Calculated properties

| Compound | Space group | Method | Result |
|---|---|---|---|
| Ca2Pt2Si | C2/c, no. 15 | r2SCAN | electrons per atom (filled shells, Pt 5d) 9.2; band centre from the Fermi level (filled shells, Pt 5d) -3.83 eV; electrons per atom (filled shells, Si 3p) 3.3; band centre from the Fermi level (filled shells, Si 3p) -3.60 eV |
| Pd5AuSe8 | F-43m, no. 216 | r2SCAN | electrons per atom (filled shells, Pd 4d) 8.8; band centre from the Fermi level (filled shells, Pd 4d) -3.71 eV; electrons per atom (filled shells, Au 5d) 9.5; band centre from the Fermi level (filled shells, Au 5d) -4.29 eV; electrons per atom (filled shells, Se 4p) 4.3; band centre from the Fermi level (filled shells, Se 4p) -3.83 eV |
| La6GaSb2 | P-62m | r2SCAN+rVV10 | electrons per atom (filled shells, Ga 4p) 2.2; band centre from the Fermi level (filled shells, Ga 4p) -1.21 eV; electrons per atom (filled shells, Sb 5s) 1.5; band centre from the Fermi level (filled shells, Sb 5s) -9.39 eV; electrons per atom (filled shells, Sb 5p) 3.7; band centre from the Fermi level (filled shells, Sb 5p) -2.72 eV |
| K3Bi3TiS8 | R-3m, no. 166 | r2SCAN+rVV10 | electrons per atom (filled shells, K 3p) 6.0; band centre from the valence band top (filled shells, K 3p) -13.30 eV; electrons per atom (filled shells, Bi 6s) 2.0; band centre from the valence band top (filled shells, Bi 6s) -9.76 eV; electrons per atom (filled shells, Bi 6p) 2.1; electrons per atom (filled shells, Ti 3d) 2.5 |
| ScZnGe | P6_3/mmc, no. 194 | r2SCAN | electrons per atom (filled shells, Sc 3d) 2.0; band centre from the Fermi level (filled shells, Sc 3d) -2.27 eV; electrons per atom (filled shells, Zn 3d) 9.9; band centre from the Fermi level (filled shells, Zn 3d) -8.07 eV; electrons per atom (filled shells, Ge 4s) 1.5; band centre from the Fermi level (filled shells, Ge 4s) -9.28 eV |
| Rb8ZrMo6O24 | C2/m, no. 12 | r2SCAN | electrons per atom (filled shells, Rb 4p) 6.0; band centre from the valence band top (filled shells, Rb 4p) -8.18 eV; electrons per atom (filled shells, Zr 4d) 1.7; band centre from the valence band top (filled shells, Zr 4d) -3.09 eV; electrons per atom (filled shells, Mo 4d) 3.5; band centre from the valence band top (filled shells, Mo 4d) -3.20 eV |
| ThCo2Sn2 | P4/nmm, no. 129 | r2SCAN | electrons per atom (filled shells, Th 6d) 2.8; band centre from the Fermi level (filled shells, Th 6d) -2.53 eV; electrons per atom (filled shells, Th 5f) 0.5; band centre from the Fermi level (filled shells, Th 5f) -1.35 eV; electrons per atom (filled shells, Co 3d) 7.9; band centre from the Fermi level (filled shells, Co 3d) -1.80 eV |
| Cs2ScInI6 | Fm-3m, no. 225 | r2SCAN+rVV10 | electrons per atom (filled shells, I 5p) 5.4; band centre from the valence band top (filled shells, I 5p) -2.22 eV |
| SrNi4P6 | C2/c | r2SCAN | electrons per atom (filled shells, Ni 3d) 8.8; band centre from the valence band top (filled shells, Ni 3d) -2.34 eV; electrons per atom (filled shells, P 3p) 3.7; band centre from the valence band top (filled shells, P 3p) -3.98 eV |
| BaNb8O14 | Pbam | r2SCAN | electrons per atom (filled shells, Ba 5p) 5.9; band centre from the valence band top (filled shells, Ba 5p) -12.79 eV; electrons per atom (filled shells, Nb 4d) 3.1; band centre from the valence band top (filled shells, Nb 4d) -3.59 eV; electrons per atom (filled shells, O 2p) 4.9; band centre from the valence band top (filled shells, O 2p) -4.98 eV |
| Ni2CuAl | P4/mmm, no. 123 | r2SCAN | electrons per atom (filled shells, Ni 3d) 8.9; band centre from the Fermi level (filled shells, Ni 3d) -1.86 eV; electrons per atom (filled shells, Cu 3d) 9.7; band centre from the Fermi level (filled shells, Cu 3d) -3.34 eV; electrons per atom (filled shells, Al 3p) 2.4; band centre from the Fermi level (filled shells, Al 3p) -4.40 eV |
| AmO2(H2AsO4)2·H2O | C2/c, no. 15 | r2SCAN+rVV10 | electrons per atom (filled shells, Am 6d) 1.5; band centre from the valence band top (filled shells, Am 6d) -3.35 eV; electrons per atom (filled shells, Am 5f) 5.9; band centre from the valence band top (filled shells, Am 5f) -1.39 eV; electrons per atom (filled shells, H 1s) 0.3; band centre from the valence band top (filled shells, H 1s) -6.36 eV |
| Co2VGe | P6_3/mmc, no. 194 | r2SCAN | electrons per atom (filled shells, Co 3d) 7.9; band centre from the Fermi level (filled shells, Co 3d) -2.35 eV; electrons per atom (filled shells, V 3d) 3.9; band centre from the Fermi level (filled shells, V 3d) -2.11 eV; electrons per atom (filled shells, Ge 4s) 1.4; band centre from the Fermi level (filled shells, Ge 4s) -9.97 eV |
| Ba4N2IBr | R-3m | r2SCAN+rVV10 | electrons per atom (filled shells, Br 4p) 5.7; band centre from the valence band top (filled shells, Br 4p) -4.22 eV |
| Y4Co4In | C2/m, no. 12 | r2SCAN | electrons per atom (filled shells, In 5p) 2.5; band centre from the Fermi level (filled shells, In 5p) -2.41 eV |
| HoNiAl2 | Cmcm | r2SCAN | electrons per atom (filled shells, Ho 5d) 2.2; band centre from the Fermi level (filled shells, Ho 5d) -2.26 eV; electrons per atom (filled shells, Ni 3d) 8.9; band centre from the Fermi level (filled shells, Ni 3d) -2.19 eV; electrons per atom (filled shells, Al 3p) 2.3; band centre from the Fermi level (filled shells, Al 3p) -2.88 eV |
| CaLa2SnO | P4/mmm, no. 123 | r2SCAN+rVV10 | electrons per atom (filled shells, Sn 5p) 3.2; band centre from the Fermi level (filled shells, Sn 5p) -2.19 eV; electrons per atom (filled shells, O 2p) 4.9; band centre from the Fermi level (filled shells, O 2p) -5.56 eV |
| PbTmCuSe3 | Pnma, no. 62 | r2SCAN | electrons per atom (filled shells, Se 4p) 4.7; band centre from the valence band top (filled shells, Se 4p) -2.84 eV |
| Ag2ZnZr2F14 | C2/m | r2SCAN | electrons per atom (filled shells, F 2p) 5.6; band centre from the valence band top (filled shells, F 2p) -3.15 eV |
| Co3RuGa4 | Pmmm, no. 47 | r2SCAN | electrons per atom (filled shells, Ga 4p) 2.3; band centre from the Fermi level (filled shells, Ga 4p) -4.49 eV |
| BaPdBi2 | Cmcm, no. 63 | r2SCAN+rVV10 | electrons per atom (filled shells, Ba 5p) 6.0; band centre from the Fermi level (filled shells, Ba 5p) -14.08 eV; electrons per atom (filled shells, Pd 4d) 9.4; band centre from the Fermi level (filled shells, Pd 4d) -3.18 eV; electrons per atom (filled shells, Bi 6s) 1.8; band centre from the Fermi level (filled shells, Bi 6s) -11.09 eV |
| Ba4Pt2Zn | Cm, no. 8 | r2SCAN | electrons per atom (filled shells, Ba 5p) 6.0; band centre from the Fermi level (filled shells, Ba 5p) -14.22 eV; electrons per atom (filled shells, Pt 5d) 9.5; band centre from the Fermi level (filled shells, Pt 5d) -2.86 eV; electrons per atom (filled shells, Zn 3d) 10; band centre from the Fermi level (filled shells, Zn 3d) -7.48 eV |
| TlSr2ScBr8 | P2/m, no. 10 | r2SCAN+rVV10 | electrons per atom (filled shells, Tl 6s) 2.0; band centre from the valence band top (filled shells, Tl 6s) -3.37 eV; electrons per atom (filled shells, Tl 6p) 0.8; electrons per atom (filled shells, Sc 3d) 1.5; electrons per atom (filled shells, Br 4p) 5.6; band centre from the valence band top (filled shells, Br 4p) -2.12 eV |
| Cs2RbKBr4 | P2/m, no. 10 | r2SCAN+rVV10 | electrons per atom (filled shells, Br 4p) 5.8; band centre from the valence band top (filled shells, Br 4p) -0.36 eV |
| Fe3Ni6Ge | P2_1/m, no. 11 | r2SCAN | electrons per atom (filled shells, Fe 3d) 6.6; band centre from the Fermi level (filled shells, Fe 3d) -3.24 eV; electrons per atom (filled shells, Ni 3d) 8.8; band centre from the Fermi level (filled shells, Ni 3d) -2.36 eV; electrons per atom (filled shells, Ge 4s) 1.5; band centre from the Fermi level (filled shells, Ge 4s) -9.85 eV |
| trirutile Ta2VO6 | - | r2SCAN+U | electrons per atom (filled shells, Ta 5d) 2.3; band centre from the valence band top (filled shells, Ta 5d) -6.60 eV; electrons per atom (filled shells, V 3d) 3.4; band centre from the valence band top (filled shells, V 3d) -1.20 eV; electrons per atom (filled shells, O 2p) 4.9; band centre from the valence band top (filled shells, O 2p) -5.32 eV |
| Ti8FeAu3 | P4/mmm, no. 123 | r2SCAN | electrons per atom (filled shells, Ti 3d) 2.9; band centre from the Fermi level (filled shells, Ti 3d) -1.40 eV; electrons per atom (filled shells, Fe 3d) 7.0; band centre from the Fermi level (filled shells, Fe 3d) -1.79 eV; electrons per atom (filled shells, Au 5d) 9.6; band centre from the Fermi level (filled shells, Au 5d) -5.37 eV |
| Sc2ZrPt9 | P4/mmm, no. 123 | r2SCAN | electrons per atom (filled shells, Sc 3d) 1.8; band centre from the Fermi level (filled shells, Sc 3d) -3.13 eV; electrons per atom (filled shells, Zr 4d) 2.9; band centre from the Fermi level (filled shells, Zr 4d) -3.71 eV; electrons per atom (filled shells, Pt 5d) 9.0; band centre from the Fermi level (filled shells, Pt 5d) -3.44 eV |
| AgCuIrO4 | Imma | r2SCAN+U | electrons per atom (filled shells, Ag 4d) 9.7; band centre from the Fermi level (filled shells, Ag 4d) -2.44 eV; electrons per atom (filled shells, Cu 3d) 9.3; band centre from the Fermi level (filled shells, Cu 3d) -4.06 eV; electrons per atom (filled shells, Ir 5d) 6.5; band centre from the Fermi level (filled shells, Ir 5d) -3.96 eV |
| caesium selenocyanate | Pnma, no. 62 | r2SCAN+rVV10 | electrons per atom (filled shells, Cs 5p) 6.0; band centre from the valence band top (filled shells, Cs 5p) -7.27 eV; electrons per atom (filled shells, C 2p) 2.2; band centre from the valence band top (filled shells, C 2p) -3.85 eV; electrons per atom (filled shells, N 2p) 3.7; band centre from the valence band top (filled shells, N 2p) -3.33 eV |
| CuAu2Zn3 | Cmmm, no. 65 | r2SCAN | electrons per atom (filled shells, Cu 3d) 9.8; band centre from the Fermi level (filled shells, Cu 3d) -3.16 eV; electrons per atom (filled shells, Au 5d) 9.8; band centre from the Fermi level (filled shells, Au 5d) -5.32 eV; electrons per atom (filled shells, Zn 3d) 10; band centre from the Fermi level (filled shells, Zn 3d) -7.90 eV |
| BaAg2Au4 | I4/mmm, no. 139 | r2SCAN | electrons per atom (filled shells, Ba 5p) 6.0; band centre from the Fermi level (filled shells, Ba 5p) -13.37 eV; electrons per atom (filled shells, Ag 4d) 9.9; band centre from the Fermi level (filled shells, Ag 4d) -4.47 eV; electrons per atom (filled shells, Au 5d) 9.8; band centre from the Fermi level (filled shells, Au 5d) -4.18 eV |